Simulation summary

Crystal	Space group	Case	Functional	Remark	Result
trigonal Te	P3121	I substituting for Te, 1 in 27	PBE+D3(BJ)	-	substitution energy 0.00 eV
In4P2AsSb	R3m	Mg substituting for In (next to 3 P and 1 Sb), 1 in 16	DFT (PBE)	doubtful: the moment doesn't fit the electron count, so bands are partly filled on this k-mesh	net spin moment of the cell 0.630 μB; largest spin moment on one atom 0.058 μB